DFT-r2SCAN gives Ga₃Pd₉Sr (C2/m) a mean Bader basin volume V_Bader of Sr of 16.7 Å3, a mean Bader basin volume V_Bader of Pd of 17.5 Å3 and a mean Bader basin volume V_Bader of Ga of 12.3 Å3.